crystal & space group & case & functional & remark & result \\
\hline
orthorhombic AuCu₂GaS₄ & Ama2 & - & PET-OMAD-S (machine-learned potential) & - & G_VRH 20.23 GPa; polycrystalline Young's modulus (Hill) 56.29 GPa; largest normal-mode wavenumber at the simulation cell's Brillouin-zone center 336.8 cm⁻¹; ΔE vs. I4̄2m order -1.567 meV/atom; ν_H 0.391; isotropic aggregate V_P 4.409 km s⁻¹ \\
cubic Be₅Fe & F4̄3m & +3% uniaxial strain along [001] & PET-OMat-S (machine-learned potential) & - & E_strain 4.082 meV/atom; applied uniaxial stress (σ > 0 for tension) 5.375 GPa \\
orthorhombic C₃H₃BrO₂ & Cmc2₁ & - & OFR2 & doubtful & electron effective mass 4.99 m_e \\
tetragonal MnCd₂ & P4/mmm & - & PBEsol & not the ground state & magnetization M 1.1 Bohr magnetons per atom \\
InGaCrAlO6 & R3 & spins parallel & PBEsol & - & magnetization M 0.3 Bohr magnetons per atom \\
BaAgCuBi2 & P4/nmm & - & PBEsol & - & theoretical band gap 0.0 eV \\
rhombohedral Li₂ReSe₃ & R3̄c & - & MACE-MPA-0 (machine-learned potential) & - & softest optical mode frequency at q = 0 (negative if unstable) -47.58 cm⁻¹ \\
Hf3PtSe8 & P-3m1 & -1.5% biaxial strain in the (0001) plane & rev-vdW-DF2 & - & E_strain 5.352 meV/atom; avg. in-plane stress (+ = tension) -2.264 GPa \\
cubic As₄GeS₈ & F4̄3m & at 4.5 GPa & PBEsol & - & median ħω of optical transitions 3.503 eV \\
orthorhombic Ga₅Al₃Sb₈ & Amm2 & - & HSE06 & - & theoretical band gap 1.2 eV \\
orthorhombic CH₂ClI & Pna2₁ & +1% biaxial strain in the (001) plane, other dimensions held & rVV10 & - & hole effective mass (harmonic mean over directions) 2.780 m_e; E_strain 0.278 meV/atom; avg. in-plane stress (+ = tension) 0.225 GPa \\
C6H17PN2O5 & P-1 & - & HSE06+D3 & - & volume per atom 8 Å^3/atom \\
tetragonal LaY₃Ag₂ & P4/mmm & +3.6% uniaxial strain along [110], other dimensions held & PBEsol+SOC & - & density of states within about 0.2 eV of the Fermi energy 1.156 states/eV per atom; E_strain 8.754 meV/atom; applied uniaxial stress (σ > 0 for tension) 2.877 GPa \\
orthorhombic MnPdP & Pmmn & spins parallel & MS-PBEl & - & magnetization M 0.6 Bohr magnetons per atom \\
orthorhombic Li₃TaNb₂Co₃Al₃ & Imm2 & Imm2 order with 100% unlike pairs & r2SCAN & - & volume per atom 13 Å^3/atom \\
orthorhombic Ga₄Al₃P₂As₅ & Imm2 & - & LAK & - & theoretical minimum direct band gap 2.006 eV \\
rhombohedral Li₃AgAl₄O₈ & R3̄m & - & PBEsol & without LO-TO splitting & highest Γ-point phonon frequency 783 cm⁻¹ \\
tetragonal Mn₄AuAl₅ & P4/mmm & - & LDA & doubtful: it includes the strain energy of another functional's geometry & formation energy -0.2 eV/atom \\
triclinic ZnAl₂SnN₄ & P1 & - & HSE06 & - & relative energy vs. the Pm ordering with 46% heteroatomic pairs -6.281 meV/atom \\
orthorhombic SiCl₂F₃At & Cmce & at 0.5 GPa & r2SCAN+D3(BJ) & - & lattice constant a 6.399 Å; b-axis length 8.371 Å; cell parameter along the c axis 23.29 Å; ρ 3.897 g/cm3; mean nearest-neighbor separation 1.994 Å; average At-site bond length (3 nearest neighbors) 2.580 Å \\
NbN & Fm-3m & at 1.5 GPa & r2SCAN & - & average electron speed at the Fermi level 9.039 10⁵ m/s; relative enthalpy ΔH vs. the P63/mmc polymorph -15.35 meV/atom \\
tetragonal Ta₃Co₂ & I4/mmm & - & r2SCAN+rVV10 & - & density of states within about 0.2 eV of the Fermi energy 1.119 states/eV per atom \\
tetragonal Mn₄Pd₃Ni & I4/mmm & - & PBEsol+DMFT & - & theoretical band gap 0.0 eV \\
tetragonal LuMn₂Sn₂ & I4/mmm & -1.5% biaxial strain in the (100) plane & HISS & not the ground state & magnetization M 0.0 Bohr magnetons per atom \\
orthorhombic Sc₂IrAgAl₄ & Amm2 & -1.5% biaxial strain in the (010) plane & r2SCAN & - & volume per atom 17 Å^3/atom \\
fluorite americium dioxide & - & +2.25% biaxial strain in the (001) plane & PBEsol+SOC & - & largest on-site spin moment 4.872 Bohr magnetons; max. abs. orbital moment on a single atom 1.668 Bohr magnetons \\
Fe6CoPt2Ni & P4mm & at 7.5 GPa & SevenNet-l3i5 (machine-learned potential) & - & volume per atom 12 Å^3/atom \\
21H-silicon carbide & P3m1 & -2% biaxial strain in the (0001) plane & r2SCAN & - & E_strain 16.84 meV/atom; avg. in-plane stress (+ = tension) -13.57 GPa \\
orthorhombic lanthanum vanadite & Imma & - & PBEsol & - & magnetization M 0.0 Bohr magnetons per atom \\
Nb2MoAu2 & I4/mmm & - & optB88-vdW & doubtful: it includes the strain energy of another functional's geometry & formation energy -0.2 eV/atom \\
Hf2VSSe5 & P3m1 & - & rev-vdW-DF2 & - & magnetization M 0.1 Bohr magnetons per atom \\
cubic sodium carbide & Fm3̄m & - & LDA & - & density of states within about 0.2 eV of the Fermi energy 1.026 states/eV per atom; average electron speed at the Fermi level 3.691 10⁵ m/s; E − E(I41/acd) 2233 meV/atom \\